According to HSE06 hybrid DFT, Al3Cu2NiZr3 in P-62m has a calculated energy gap of 0.0 eV.
According to r2SCAN meta-GGA, a neutral Mo antisite on the Ga site in GaCoMo in I4mm (27-site supercell) (remark: doubtful) has a net magnetic moment of the simulation cell (spin only) of 9.049 μ_B.
According to HSE06 hybrid DFT, MnKCl3 in P2_1/m (remark: not the ground state) has a minimum nearest-neighbour distance of 2.338 Å.
At the HSE06 hybrid DFT level, a (110) slab of Mo3W2 (thickness ≈ 9 Å) shows a calculated energy gap of 0.0 eV.
At the HSE06 hybrid DFT level, Pd2SeS3 in Pc shows a calculated energy gap of 0.9 eV.
At the TASK level, CsK2Br3 in Immm shows an effective mass of electrons of 0.45 m_e.
According to HSE06 hybrid DFT, a substitutional Bi impurity at the Nb site (site 3 of 3) in Nb7BaO9 in P4/mmm (1 out of 14) has an energy of substitution of 5.4 eV.
According to r2SCAN meta-GGA, a substitutional Pt impurity at the Fe site in Ga5Fe in I4/mcm (1 out of 8) has a lattice parameter a of 6.369 Å, a lattice parameter c of 9.534 Å, an average distance from the dopant site to its 10 nearest neighbors of 2.651 Å and a ΔV/V (per-atom volumes) of 0.983 %.